{"compound": "strontium- and tin-codoped wurtzite AlN, with 4.17% and 4.17% of cation sites occupied, respectively", "system": "unstressed single-domain crystal, disorder represented by a single Al44Sr2Sn2N48 quasirandom cell", "method": "r2SCAN+rVV10", "remark": "this method missed its lab check", "piezoelectric charge constant d33 [pm/V]": 6.0, "piezoelectric charge constant d31 [pm/V]": -2.4, "piezoelectric charge constant d15 [pm/V]": -3.5, "piezoelectric strain coefficient d33,f of a laterally clamped film, along c [pm/V]": 4.50}
{"compound": "wurtzite ZnO with Hf on 2.08% of the cation sites and compensating vacancies on 2.08% of the cation sites", "system": "stress-free, one quasi-random Zn46HfO48 cell, single domain", "method": "HSE", "remark": "the same calculation in r2SCAN+rVV10 missed its lab check", "piezoelectric charge constant d33 [pm/V]": 12.3, "piezoelectric charge constant d31 [pm/V]": -5.2, "piezoelectric charge constant d15 [pm/V]": -9.6, "piezoelectric strain coefficient d33,f of a laterally clamped film, along c [pm/V]": 7.02}
{"compound": "polar orthorhombic (Pca21) HfO2 with Ce on 18.8% of the cation sites", "system": "σ = 0, Hf26Ce6O64 SQS (one configuration), monodomain, direction 1 = longest axis, direction 3 = +P defined from the fluorite structure", "method": "r²SCAN", "remark": "not checked against measurements", "piezoelectric charge constant d33 [pm/V]": -2.0, "piezoelectric charge constant d31 [pm/V]": -3.4, "piezoelectric charge constant d32 [pm/V]": -1.5, "piezoelectric charge constant d15 [pm/V]": -2.4, "piezoelectric charge constant d24 [pm/V]": 7.6, "piezoelectric strain coefficient d33,f of a laterally clamped film, along c [pm/V]": -3.50}
{"compound": "polar orthorhombic (Pca2_1) HfO2, Y on 12.5% of cation sites, Si on 6.25% of cation sites, compensating O vacancies on 3.12% of O sites", "system": "σ = 0, Hf26Y4Si2O62 SQS (one configuration), monodomain, direction 1 = longest axis, direction 3 = +P defined from the fluorite structure", "method": "HSE", "remark": "not checked against measurements; the polar phase is strongly distorted; functionals disagree widely", "piezoelectric charge constant d33 [pm/V]": -2.1, "piezoelectric strain coefficient d33,f of a laterally clamped film, along c [pm/V]": -4.34}
{"compound": "Nb/N co-substituted polar orthorhombic HfO2, Nb at 6.25% of the cation sublattice and N at 3.12% of the anion sublattice", "system": "σ = 0, Hf30Nb2O62N2 SQS (one configuration), monodomain, direction 1 = longest axis, direction 3 = +P defined from the fluorite structure", "method": "r2SCAN+rVV10", "remark": "not checked against measurements", "piezoelectric charge constant d33 [pm/V]": -1.7, "piezoelectric charge constant d31 [pm/V]": -3.5, "piezoelectric charge constant d32 [pm/V]": -2.2, "piezoelectric charge constant d15 [pm/V]": -3.3, "piezoelectric charge constant d24 [pm/V]": 7.4, "piezoelectric strain coefficient d33,f of a laterally clamped film, along c [pm/V]": -3.38}
{"compound": "polar orthorhombic (Pca21) ZrO2 with Y on 12.5% of the cation sites and Ta on 12.5% of the cation sites", "system": "stress-free, one quasi-random Zr24Y4Ta4O64 cell, single domain, axis 1 the long one and 3 along the polarization as counted from fluorite", "method": "r2SCAN+rVV10", "remark": "not checked against measurements", "piezoelectric charge constant d33 [pm/V]": -3.4, "piezoelectric charge constant d31 [pm/V]": -3.9, "piezoelectric charge constant d32 [pm/V]": -2.7, "piezoelectric charge constant d15 [pm/V]": -3.5, "piezoelectric charge constant d24 [pm/V]": 9.1, "piezoelectric strain coefficient d33,f of a laterally clamped film, along c [pm/V]": -5.35}
{"compound": "polar orthorhombic (Pca2_1) HfO2, Al on 12.5% of cation sites, Ti on 6.25% of cation sites, compensating O vacancies on 3.12% of O sites", "system": "σ = 0, Hf26Al4Ti2O62 SQS (one configuration), monodomain, direction 1 = longest axis, direction 3 = +P defined from the fluorite structure", "method": "DFT-LDA", "remark": "not checked against measurements; uncertain, as one strain is very soft", "piezoelectric charge constant d33 [pm/V]": -6.9, "piezoelectric charge constant d31 [pm/V]": -4.0, "piezoelectric charge constant d32 [pm/V]": -3.7, "piezoelectric charge constant d15 [pm/V]": -3.6, "piezoelectric charge constant d24 [pm/V]": 8.6}
{"compound": "wurtzite AlN with Si on 6.25% of the cation sites and compensating vacancies on 2.08% of the cation sites", "system": "stress-free, one quasi-random Al44Si3N48 cell, single domain", "method": "GGA-PBEsol", "remark": "the same calculation in r2SCAN+rVV10 missed its lab check", "piezoelectric charge constant d33 [pm/V]": 6.2, "piezoelectric charge constant d31 [pm/V]": -2.5, "piezoelectric charge constant d15 [pm/V]": -3.3, "piezoelectric strain coefficient d33,f of a laterally clamped film, along c [pm/V]": 4.66}
{"compound": "polar orthorhombic (Pca21) Hf0.5Zr0.5O2 with Al on 3.12% of the cation sites and Ta on 3.12% of the cation sites", "system": "stress-free, one quasi-random Hf15Zr15AlTaO64 cell, single domain, axis 1 the long one and 3 along the polarization as counted from fluorite", "method": "HSE", "remark": "not checked against measurements", "piezoelectric charge constant d33 [pm/V]": -1.7, "piezoelectric charge constant d31 [pm/V]": -6.2, "piezoelectric charge constant d32 [pm/V]": -1.7, "piezoelectric charge constant d15 [pm/V]": -5.3, "piezoelectric charge constant d24 [pm/V]": 7.1, "piezoelectric strain coefficient d33,f of a laterally clamped film, along c [pm/V]": -3.70}
{"compound": "zinc- and tin-codoped wurtzite GaN, with 12.5% and 12.5% of cation sites occupied, respectively", "system": "unstressed single-domain crystal, disorder represented by a single Ga36Zn6Sn6N48 quasirandom cell", "method": "r²SCAN", "remark": "the same calculation in r2SCAN+rVV10 missed its lab check", "piezoelectric charge constant d33 [pm/V]": 3.4, "piezoelectric charge constant d31 [pm/V]": -1.7, "piezoelectric charge constant d15 [pm/V]": -3.6, "piezoelectric strain coefficient d33,f of a laterally clamped film, along c [pm/V]": 2.46}
{"compound": "polar orthorhombic (Pca21) HfO2 with Lu on 6.25% of the cation sites and Ta on 6.25% of the cation sites", "system": "stress-free, one quasi-random Hf28Lu2Ta2O64 cell, single domain, axis 1 the long one and 3 along the polarization as counted from fluorite", "method": "GGA-PBEsol", "remark": "not checked against measurements", "piezoelectric charge constant d33 [pm/V]": -2.0, "piezoelectric charge constant d31 [pm/V]": -2.9, "piezoelectric charge constant d32 [pm/V]": -1.8, "piezoelectric charge constant d15 [pm/V]": -2.5, "piezoelectric charge constant d24 [pm/V]": 7.9, "piezoelectric strain coefficient d33,f of a laterally clamped film, along c [pm/V]": -3.46}
{"compound": "polar orthorhombic (Pca2_1) ZrO2, Y on 6.25% of cation sites, Gd on 6.25% of cation sites, compensating O vacancies on 3.12% of O sites", "system": "σ = 0, Zr28Y2Gd2O62 SQS (one configuration), monodomain, direction 1 = longest axis, direction 3 = +P defined from the fluorite structure", "method": "r2SCAN+rVV10", "remark": "not checked against measurements; a more distorted form of the stress-free polar phase is lower", "piezoelectric charge constant d33 [pm/V]": -2.1, "piezoelectric charge constant d31 [pm/V]": 1.8, "piezoelectric charge constant d32 [pm/V]": -3.3, "piezoelectric charge constant d15 [pm/V]": 0.6, "piezoelectric charge constant d24 [pm/V]": 11.7, "piezoelectric strain coefficient d33,f of a laterally clamped film, along c [pm/V]": -2.64}
{"compound": "magnesium- and tin-codoped wurtzite AlN, with 8.33% and 8.33% of cation sites occupied, respectively", "system": "unstressed single-domain crystal, disorder represented by a single Al40Mg4Sn4N48 quasirandom cell", "method": "GGA-PBEsol", "remark": "the same calculation in r2SCAN+rVV10 missed its lab check", "piezoelectric charge constant d33 [pm/V]": 7.5, "piezoelectric charge constant d31 [pm/V]": -3.1, "piezoelectric charge constant d15 [pm/V]": -3.9, "piezoelectric strain coefficient d33,f of a laterally clamped film, along c [pm/V]": 5.43}
{"compound": "zinc- and hafnium-codoped wurtzite Al0.75Sc0.25N, with 4.17% and 4.17% of cation sites occupied, respectively", "system": "unstressed single-domain crystal, disorder represented by a single Al32Sc12Hf2Zn2N48 quasirandom cell", "method": "HSE", "remark": "the same calculation in r2SCAN+rVV10 missed its lab check", "piezoelectric charge constant d33 [pm/V]": 17.7, "piezoelectric charge constant d31 [pm/V]": -6.5, "piezoelectric charge constant d15 [pm/V]": -2.7, "piezoelectric strain coefficient d33,f of a laterally clamped film, along c [pm/V]": 10.27}
{"compound": "Hf0.5Zr0.5O2 in the polar orthorhombic phase (space group Pca2_1, No. 29) with uncompensated V_O on 1.56% of O sites", "system": "σ = 0, Hf16Zr16O63 SQS (one configuration), monodomain, direction 1 = longest axis, direction 3 = +P defined from the fluorite structure", "method": "r2SCAN+rVV10", "remark": "not checked against measurements", "piezoelectric charge constant d33 [pm/V]": -3.1, "piezoelectric charge constant d31 [pm/V]": -2.0, "piezoelectric charge constant d32 [pm/V]": -2.3, "piezoelectric charge constant d15 [pm/V]": -2.3, "piezoelectric charge constant d24 [pm/V]": 7.3, "piezoelectric strain coefficient d33,f of a laterally clamped film, along c [pm/V]": -4.55}
{"compound": "polar orthorhombic (Pca21) Hf0.5Zr0.5O2 with La on 6.25% of the cation sites, Ti on 3.12% of the cation sites and compensating vacancies on 1.56% of the O sites", "system": "stress-free, one quasi-random Zr15Hf14La2TiO63 cell, single domain, axis 1 the long one and 3 along the polarization as counted from fluorite", "method": "HSE", "remark": "not checked against measurements", "piezoelectric charge constant d33 [pm/V]": -2.0, "piezoelectric charge constant d31 [pm/V]": -7.2, "piezoelectric charge constant d32 [pm/V]": -2.2, "piezoelectric charge constant d15 [pm/V]": -7.6, "piezoelectric charge constant d24 [pm/V]": 6.3, "piezoelectric strain coefficient d33,f of a laterally clamped film, along c [pm/V]": -4.19}
{"compound": "wurtzite AlN in which Be replaces 8.33% of the cations and O replaces 8.33% of the anions", "system": "unstressed single-domain crystal, disorder represented by a single Al44Be4N44O4 quasirandom cell", "method": "r²SCAN", "remark": "the same calculation in r2SCAN+rVV10 missed its lab check", "piezoelectric charge constant d33 [pm/V]": 5.1, "piezoelectric charge constant d31 [pm/V]": -1.8, "piezoelectric charge constant d15 [pm/V]": -1.9, "piezoelectric strain coefficient d33,f of a laterally clamped film, along c [pm/V]": 4.12}
{"compound": "HfO2 (polar orthorhombic, No. 29) doped with Lu and Nb on 6.25% and 6.25% of the cation sites respectively", "system": "σ = 0, Hf28Lu2Nb2O64 SQS (one configuration), monodomain, direction 1 = longest axis, direction 3 = +P defined from the fluorite structure", "method": "DFT-LDA", "remark": "not checked against measurements", "piezoelectric charge constant d33 [pm/V]": -2.5, "piezoelectric charge constant d31 [pm/V]": -1.7, "piezoelectric charge constant d32 [pm/V]": -1.8, "piezoelectric charge constant d15 [pm/V]": -1.7, "piezoelectric charge constant d24 [pm/V]": 8.0, "piezoelectric strain coefficient d33,f of a laterally clamped film, along c [pm/V]": -3.72}
{"compound": "polar orthorhombic (Pca2_1) Hf0.5Zr0.5O2, La on 6.25% of cation sites, Al on 6.25% of cation sites, compensating O vacancies on 3.12% of O sites", "system": "σ = 0, Hf14Zr14La2Al2O62 SQS (one configuration), monodomain, direction 1 = longest axis, direction 3 = +P defined from the fluorite structure", "method": "DFT-LDA", "remark": "not checked against measurements; the polar phase is strongly distorted", "piezoelectric charge constant d33 [pm/V]": -6.8, "piezoelectric charge constant d31 [pm/V]": 34.3, "piezoelectric charge constant d32 [pm/V]": -24.4, "piezoelectric charge constant d15 [pm/V]": 3.1, "piezoelectric charge constant d24 [pm/V]": 22.0, "piezoelectric strain coefficient d33,f of a laterally clamped film, along c [pm/V]": -4.94}
{"compound": "magnesium- and silicon-codoped wurtzite GaN, with 12.5% and 12.5% of cation sites occupied, respectively", "system": "unstressed single-domain crystal, disorder represented by a single Ga36Mg6Si6N48 quasirandom cell", "method": "GGA-PBEsol", "remark": "the same calculation in r2SCAN+rVV10 missed its lab check", "piezoelectric charge constant d33 [pm/V]": 3.4, "piezoelectric charge constant d31 [pm/V]": -1.7, "piezoelectric charge constant d15 [pm/V]": -3.5, "piezoelectric strain coefficient d33,f of a laterally clamped film, along c [pm/V]": 2.48}
{"compound": "wurtzite GaN with In on 50% of the cation sites", "system": "stress-free, one quasi-random Ga24In24N48 cell, single domain", "method": "DFT-LDA", "remark": "the same calculation in r2SCAN+rVV10 missed its lab check", "piezoelectric charge constant d33 [pm/V]": 5.3, "piezoelectric charge constant d31 [pm/V]": -2.7, "piezoelectric charge constant d15 [pm/V]": -5.7, "piezoelectric strain coefficient d33,f of a laterally clamped film, along c [pm/V]": 3.52}
{"compound": "polar orthorhombic ZrO2 (No. 29) with Y on 12.5% of cation sites, filling adjacent cation planes perpendicular to the b axis one after another, and compensating vacancies on 3.12% of O sites", "system": "fully relaxed (zero stress), Zr28Y4O62 supercell, single ferroelectric domain, Voigt axes 1 ∥ long lattice vector and 3 ∥ P counted from fluorite", "method": "HSE", "remark": "not checked against measurements; the polar phase is strongly distorted; functionals disagree widely", "piezoelectric charge constant d33 [pm/V]": 0.3, "piezoelectric strain coefficient d33,f of a laterally clamped film, along c [pm/V]": -0.80}
{"compound": "HfO2 (polar orthorhombic, No. 29) doped with Y and Nb on 3.12% and 3.12% of the cation sites respectively", "system": "σ = 0, Hf30YNbO64 SQS (one configuration), monodomain, direction 1 = longest axis, direction 3 = +P defined from the fluorite structure", "method": "r²SCAN", "remark": "not checked against measurements", "piezoelectric charge constant d33 [pm/V]": -1.6, "piezoelectric charge constant d31 [pm/V]": -4.2, "piezoelectric charge constant d32 [pm/V]": -1.7, "piezoelectric charge constant d15 [pm/V]": -3.4, "piezoelectric charge constant d24 [pm/V]": 7.0, "piezoelectric strain coefficient d33,f of a laterally clamped film, along c [pm/V]": -3.26}
{"compound": "Se-doped wurtzite Zn0.67Mg0.33O (8.33% anion substitution)", "system": "unstressed single-domain crystal, disorder represented by a single Zn32Mg16O44Se4 quasirandom cell", "method": "GGA-PBEsol", "remark": "the same calculation in r2SCAN+rVV10 missed its lab check", "piezoelectric charge constant d33 [pm/V]": 14.1, "piezoelectric charge constant d31 [pm/V]": -6.6, "piezoelectric charge constant d15 [pm/V]": -11.7, "piezoelectric strain coefficient d33,f of a laterally clamped film, along c [pm/V]": 7.41}